DFT results

r2SCAN predicts that the copper scandium gallium oxide Cu8ScGa7O16 [C2/m, #12] has a density of 6.06 g/cm³, an energy above competing phases of 15 meV/atom and a cohesive energy of 4.77 eV/atom.

r2SCAN predicts that Ti8C2N [C2/m, #12] has a density of 4.58 g/cm³, an energy above competing phases of 93 meV/atom, a cohesive energy of 5.94 eV/atom and a states at Fermi level of 0.66 per eV per atom.

r2SCAN predicts that the strontium zinc oxide SrZnO2 [Pnma, #62] has a density of 5.58 g/cm³, an energy above competing phases of -13 meV/atom and a cohesive energy of 4.54 eV/atom.

r2SCAN+rVV10 gives the aluminum tantalum bromide AlTaBr8 [Cmcm, #63] a density of 4.43 g/cm³, an energy above competing phases of 6 meV/atom and a cohesive energy of 3.52 eV/atom.

r2SCAN+rVV10 predicts that the magnesium cadmium zinc sulfide MgCdZn2S4 [I-42m, #121] has a density of 3.83 g/cm³, an energy above competing phases of 32 meV/atom and a cohesive energy of 3.43 eV/atom.

r2SCAN gives the cadmium vanadium oxide Cd3V2O8 [Pmc21, #26] a density of 5.17 g/cm³, an energy above competing phases of 20 meV/atom and a cohesive energy of 4.73 eV/atom.

r2SCAN gives Hg [Pm-3m, #221] a density of 12.25 g/cm³, a cohesive energy of 0.46 eV/atom and a states at Fermi level of 0.297 per eV per atom. Experimentally, Hg (solid, R-3m) has a density of 14.26 g/cm³ (solid) and a cohesive energy of 15.45 kcal/mol (heat of sublimation at 0 K).

r2SCAN gives the lutetium ruthenium oxide LuRuO4 [P21/c, #14] a density of 7.77 g/cm³, an energy above competing phases of 54 meV/atom and a cohesive energy of 5.89 eV/atom.